Simulation summary

Crystal  Symmetry  System  experiment  Theory  Remark  Result
RbLaSn2O6  P4/mmm, no. 123  -  -  MACE-MPA-0 (machine-learned potential)  -  shear modulus (VRH average) 83.69 GPa; aggregate Young's modulus Y (VRH) 209.7 GPa; single-crystal elastic constant C11 255.8 GPa; single-crystal elastic constant C12 74.16 GPa; single-crystal elastic constant C13 84.51 GPa; single-crystal elastic constant C33 276.8 GPa
Al3AsSb2  Imm2, no. 44  -  -  PET-MAD-S 1.6+D3(BJ) (machine-learned potential)  -  shear modulus (VRH average) 31.71 GPa; aggregate Young's modulus Y (VRH) 80.24 GPa
inverse perovskite Ca3PbO  -  at a pressure of 1 GPa  -  PW91  doubtful  shear modulus (VRH average) 44.17 GPa; aggregate Young's modulus Y (VRH) 106.0 GPa; single-crystal elastic constant C11 104.0 GPa; single-crystal elastic constant C12 36.20 GPa; single-crystal elastic constant C44 52.74 GPa; Voigt-Reuss-Hill Poisson ratio ν_VRH 0.200
Ba2MgS3  P-6, no. 174  -  -  SevenNet-0 (machine-learned potential)  -  shear modulus (VRH average) 14.04 GPa; aggregate Young's modulus Y (VRH) 36.59 GPa; single-crystal elastic constant C11 69.75 GPa; single-crystal elastic constant C12 40.80 GPa; single-crystal elastic constant C13 10.26 GPa; single-crystal elastic constant C33 40.31 GPa
Sc4IrPtGa2  R-3m, no. 166  -  -  PET-OMat-S (machine-learned potential)  -  shear modulus (VRH average) 38.95 GPa; aggregate Young's modulus Y (VRH) 104.6 GPa; single-crystal elastic constant C11 172.2 GPa; single-crystal elastic constant C12 84.98 GPa; single-crystal elastic constant C13 75.67 GPa; single-crystal elastic constant C33 183.9 GPa
Hf2ZrTiN4  P2/m  -  -  PET-OMAD-S (machine-learned potential)  -  shear modulus (VRH average) 146.6 GPa; aggregate Young's modulus Y (VRH) 364.6 GPa; Voigt-Reuss-Hill Poisson ratio ν_VRH 0.244; longitudinal wave speed c_L in a polycrystal 6.447 km s⁻¹; polycrystalline shear wave velocity 3.754 km s⁻¹; Θ_D (elastic) 557.2 K
Al8P3As5  R3m, no. 160  -  -  PET-MAD-S 1.6+D3(BJ) (machine-learned potential)  -  shear modulus (VRH average) 42.71 GPa; aggregate Young's modulus Y (VRH) 107.5 GPa; single-crystal elastic constant C11 139.6 GPa; single-crystal elastic constant C12 45.77 GPa; single-crystal elastic constant C13 36.75 GPa; single-crystal elastic constant C33 150.2 GPa
SrSnPCl  R3m, no. 160  -  -  DFT-PBEsol  -  shear modulus (VRH average) 14.50 GPa; aggregate Young's modulus Y (VRH) 36.16 GPa; single-crystal elastic constant C11 64.40 GPa; single-crystal elastic constant C12 17.34 GPa; single-crystal elastic constant C13 13.86 GPa
Sr3ZrTi2O9  P4/mmm  -  -  rigid-ion Morse (force field)  -  shear modulus (VRH average) 101.4 GPa; aggregate Young's modulus Y (VRH) 254.4 GPa; single-crystal elastic constant C11 313.6 GPa; single-crystal elastic constant C12 96.35 GPa; single-crystal elastic constant C13 105.4 GPa; single-crystal elastic constant C33 312.5 GPa
YAg2AlH8  I-4, no. 82  -  -  PET-MAD-S 1.6 (machine-learned potential)  -  shear modulus (VRH average) 10.82 GPa; aggregate Young's modulus Y (VRH) 30.35 GPa; single-crystal elastic constant C11 67.15 GPa; single-crystal elastic constant C12 37.43 GPa; single-crystal elastic constant C13 43.30 GPa; single-crystal elastic constant C33 90.09 GPa
Cd4S3Te  P3m1, no. 156  -  -  Stillinger-Weber (force field)  -  shear modulus (VRH average) 32.95 GPa; aggregate Young's modulus Y (VRH) 82.71 GPa; single-crystal elastic constant C11 101.0 GPa; single-crystal elastic constant C12 35.17 GPa; single-crystal elastic constant C13 31.63 GPa; single-crystal elastic constant C33 107.5 GPa
NbTiN2  P4/mmm, no. 123  in the HfTiN2 lattice  -  SevenNet-0 (machine-learned potential)  -  shear modulus (VRH average) 92.48 GPa; aggregate Young's modulus Y (VRH) 248.2 GPa; single-crystal elastic constant C11 381.1 GPa; single-crystal elastic constant C12 273.2 GPa; single-crystal elastic constant C13 133.3 GPa; single-crystal elastic constant C33 513.2 GPa
Co2PtNi  P4/mmm, no. 123  -  -  SevenNet-l3i5 (machine-learned potential)  -  shear modulus (VRH average) 95.91 GPa; aggregate Young's modulus Y (VRH) 252.1 GPa; single-crystal elastic constant C11 292.3 GPa; single-crystal elastic constant C12 197.9 GPa; single-crystal elastic constant C13 176.1 GPa; single-crystal elastic constant C33 353.1 GPa
CdO  F-43m, no. 216  -  -  DFT (r2SCAN)  -  shear modulus (VRH average) 15.63 GPa; aggregate Young's modulus Y (VRH) 44.72 GPa; ΔE relative to the B1 phase 93.92 meV per atom; Voigt-Reuss-Hill Poisson ratio ν_VRH 0.431; longitudinal wave speed c_L in a polycrystal 4.463 km s⁻¹; polycrystalline shear wave velocity 1.556 km s⁻¹
Pb2RuNbO6  P4/mbm, no. 127  -  -  MACE-MPA-0 (machine-learned potential)  -  shear modulus (VRH average) 50.22 GPa; aggregate Young's modulus Y (VRH) 136.1 GPa; maximum phonon frequency at Γ (simulation cell) 752.0 cm⁻¹; ΔE relative to the I4/m configuration 7.761 meV per atom; Voigt-Reuss-Hill Poisson ratio ν_VRH 0.355; longitudinal wave speed c_L in a polycrystal 5.091 km s⁻¹
Al3PAs2  Imm2, no. 44  -  -  GFN1-xTB (tight binding)  -  shear modulus (VRH average) 31.81 GPa; aggregate Young's modulus Y (VRH) 82.60 GPa; Voigt-Reuss-Hill Poisson ratio ν_VRH 0.298; empirical-model Hv 4.803 GPa; longitudinal wave speed c_L in a polycrystal 5.733 km s⁻¹; polycrystalline shear wave velocity 3.073 km s⁻¹
Ga3P2Sb  P3m1  -  -  PBE+D3(BJ)  doubtful: the k-mesh, or the interpolation on it, may be too coarse  shear modulus (VRH average) 29.87 GPa; aggregate Young's modulus Y (VRH) 78.39 GPa; single-crystal elastic constant C11 108.8 GPa; single-crystal elastic constant C12 61.87 GPa; Voigt-Reuss-Hill Poisson ratio ν_VRH 0.312; empirical-model Hv 4.510 GPa
Cs4HfTiCl12  R-3m  -  -  PET-OMat-S (machine-learned potential)  -  shear modulus (VRH average) 3.80 GPa; aggregate Young's modulus Y (VRH) 9.88 GPa; single-crystal elastic constant C11 13.51 GPa; single-crystal elastic constant C12 5.68 GPa; single-crystal elastic constant C13 5.35 GPa; single-crystal elastic constant C33 14.52 GPa
VGeAl  Fdd2, no. 43  -  -  SevenNet-l3i5 (machine-learned potential)  -  shear modulus (VRH average) 54.65 GPa; aggregate Young's modulus Y (VRH) 145.6 GPa; Voigt-Reuss-Hill Poisson ratio ν_VRH 0.332; longitudinal wave speed c_L in a polycrystal 6.158 km s⁻¹; polycrystalline shear wave velocity 3.090 km s⁻¹; Θ_D (elastic) 422.6 K
Pd6Ge2Si  P-6, no. 174  -  -  PET-OMAD-S (machine-learned potential)  -  shear modulus (VRH average) 45.32 GPa; aggregate Young's modulus Y (VRH) 124.8 GPa; single-crystal elastic constant C11 241.7 GPa; single-crystal elastic constant C12 158.2 GPa; single-crystal elastic constant C13 151.1 GPa; single-crystal elastic constant C33 168.2 GPa
RuAl2  I4/mmm, no. 139  -  -  r2SCAN+rVV10  -  shear modulus (VRH average) 139.5 GPa; aggregate Young's modulus Y (VRH) 335.2 GPa; single-crystal elastic constant C11 330.9 GPa; single-crystal elastic constant C12 118.6 GPa; single-crystal elastic constant C13 120.5 GPa; single-crystal elastic constant C33 306.3 GPa
Co5CuSn6  P-3m1, no. 164  -  -  PET-OMat-S (machine-learned potential)  -  shear modulus (VRH average) 36.83 GPa; aggregate Young's modulus Y (VRH) 98.41 GPa; single-crystal elastic constant C11 121.8 GPa; single-crystal elastic constant C12 68.77 GPa; single-crystal elastic constant C13 98.70 GPa; single-crystal elastic constant C33 167.8 GPa
zinc-blende CdTe  F-43m, no. 216  -  shear modulus 14.2 GPa, Young's modulus 37 GPa (zincblende), C11 53.5 GPa (cubic), C12 36.5 GPa (single crystal, 293 K, ultrasonic), C44 19.9 GPa (cubic, single crystal)  DFT (r2SCAN)  -  shear modulus (VRH average) 14.43 GPa; aggregate Young's modulus Y (VRH) 38.73 GPa; single-crystal elastic constant C11 52.46 GPa; single-crystal elastic constant C12 35.26 GPa; single-crystal elastic constant C44 20.40 GPa
YAlN2  R-3m  -  -  PET-OMat-S (machine-learned potential)  -  shear modulus (VRH average) 80.27 GPa; aggregate Young's modulus Y (VRH) 209.2 GPa; single-crystal elastic constant C11 311.6 GPa; single-crystal elastic constant C12 128.0 GPa; single-crystal elastic constant C13 82.79 GPa; single-crystal elastic constant C33 386.8 GPa
GaBi3Al4O12  R3, no. 146  -  -  SevenNet-l3i5 (machine-learned potential)  -  shear modulus (VRH average) 77.58 GPa; aggregate Young's modulus Y (VRH) 197.6 GPa; single-crystal elastic constant C11 291.2 GPa; single-crystal elastic constant C12 125.0 GPa; single-crystal elastic constant C13 62.55 GPa; single-crystal elastic constant C33 243.4 GPa
NaLiS  P63/mmc  -  -  DFT-PBE  -  shear modulus (VRH average) 21.86 GPa; aggregate Young's modulus Y (VRH) 53.49 GPa; single-crystal elastic constant C11 81.22 GPa; single-crystal elastic constant C12 29.35 GPa; single-crystal elastic constant C13 17.81 GPa
TiPt4Al  F-43m, no. 216  -  -  EAM (force field)  -  shear modulus (VRH average) 37.91 GPa; aggregate Young's modulus Y (VRH) 105.7 GPa; single-crystal elastic constant C11 211.9 GPa; single-crystal elastic constant C12 142.7 GPa; single-crystal elastic constant C44 40.27 GPa; Voigt-Reuss-Hill Poisson ratio ν_VRH 0.394
BaSrTiNbO6  F-43m, no. 216  -  -  SevenNet-0 (machine-learned potential)  -  shear modulus (VRH average) 80.10 GPa; aggregate Young's modulus Y (VRH) 205.5 GPa; single-crystal elastic constant C11 270.9 GPa; single-crystal elastic constant C12 101.0 GPa; single-crystal elastic constant C44 77.02 GPa; Voigt-Reuss-Hill Poisson ratio ν_VRH 0.283
Bi2TeSe  P3m1, no. 156  -  -  GFN1-xTB (tight binding)  -  shear modulus (VRH average) 17.79 GPa; aggregate Young's modulus Y (VRH) 48.80 GPa; single-crystal elastic constant C11 93.51 GPa; single-crystal elastic constant C12 46.83 GPa; single-crystal elastic constant C13 54.63 GPa; single-crystal elastic constant C33 74.07 GPa
Sc3Ga2AlN6  Cm, no. 8  -  -  PET-OMat-S (machine-learned potential)  -  shear modulus (VRH average) 55.33 GPa; aggregate Young's modulus Y (VRH) 145.2 GPa; Voigt-Reuss-Hill Poisson ratio ν_VRH 0.312; longitudinal wave speed c_L in a polycrystal 6.938 km s⁻¹; polycrystalline shear wave velocity 3.623 km s⁻¹; Θ_D (elastic) 517.9 K
TaNb2Si3C6  P3m1, no. 156  -  -  PET-MAD-S 1.6 (machine-learned potential)  -  shear modulus (VRH average) 114.3 GPa; aggregate Young's modulus Y (VRH) 289.5 GPa; single-crystal elastic constant C11 376.4 GPa; single-crystal elastic constant C12 106.1 GPa; single-crystal elastic constant C13 115.7 GPa; single-crystal elastic constant C33 439.5 GPa
HfNb3Si2C6  P3m1, no. 156  -  -  PET-OMAD-S (machine-learned potential)  -  shear modulus (VRH average) 60.12 GPa; aggregate Young's modulus Y (VRH) 163.1 GPa; single-crystal elastic constant C11 294.1 GPa; single-crystal elastic constant C12 128.1 GPa; single-crystal elastic constant C13 126.5 GPa; single-crystal elastic constant C33 355.4 GPa